When the (110) surface plane of CsCl-type AgSc (4.9 Å film) is calculated with PBE, the γ_surf is 1.11 J/m2.

When the (11-20) surface plane of trigonal CoOSZn [#156] (3.4 Å film) is calculated with SevenNet-0 (machine-learned potential), the γ_surf is 0.32 J/m2.

When the (11-20) surface of VNiF [R3m] (6.6 Å film) is calculated with PET-OMAD-S (machine-learned potential), the γ_surf is 1.49 J/m2.

We ran PBEsol on the (11-20) surface plane of trigonal AsGaInSb [#156] (8.6 Å film) and found that its γ_surf is 0.31 J/m2.

We ran r²SCAN on the (111) surface of NiSi2 [Fm-3m] (12.6 Å film) (remark: doubtful: it includes the strain energy of another functional's geometry) and found that its γ_surf is 1.13 J/m2.

When the (111) surface plane of fcc aluminum (21.0 Å film) is calculated with MEAM (force field), the γ_surf is 0.63 J/m2. As measured, Al (Fm-3m) has a mean surface energy of 1.14 J/m² (at 23-32% of melting temperature, possibly oxidized surface, void annealing).

We ran WC on the (100) surface plane of beta-germanium telluride (17.9 Å film) (remark: doubtful: it includes the strain energy of another functional's geometry) and found that its γ_surf is 0.20 J/m2.

We ran PBE on the (11-20) surface plane of trigonal zinc tin arsenide [#156] (4.2 Å film) and found that its γ_surf is 0.37 J/m2.

We ran MEAM (force field) on the (111) surface plane of face-centered cubic palladium (4.5 Å film) and found that its γ_surf is 1.43 J/m2. Measurements on Pd (fcc, Fm-3m) find a mean surface energy of 2.1 J/m².

When the (11-20) surface of GeSi3C3Sn [P3m1] (8.3 Å film) is calculated with LDA, the γ_surf is 1.07 J/m2.

We ran SevenNet-l3i5 (machine-learned potential) on the (010) surface plane of monoclinic HZO [#7] (5.2 Å film) (remark: doubtful: the cells may differ in a second way, such as a distortion that only some of them made, so their differences needn't come from the stated change) and found that its γ_surf is 0.92 J/m2.

When the (100) surface plane of monoclinic PdPtS2 [#10] (15.3 Å film) is calculated with MACE-MPA-0 (machine-learned potential), the γ_surf is 0.67 J/m2.

We ran r²SCAN on the (001) surface plane of monoclinic MoNiRu [#12] (6.0 Å film) and found that its γ_surf is 3.10 J/m2.

When the (001) surface of FeB-type TiSi [Pnma] (7.5 Å film) is calculated with WC (remark: doubtful: it includes the strain energy of another functional's geometry), the γ_surf is 2.64 J/m2.

We ran PBEsol on the (110) surface plane of tetragonal silver gallium sulfide (8.2 Å film) (remark: doubtful: it includes the strain energy of another functional's geometry) and found that its γ_surf is 0.43 J/m2.

When the (100) surface plane of tetragonal Os2Si2Th [#139] (8.4 Å film) is calculated with PBEsol, the γ_surf is 2.49 J/m2.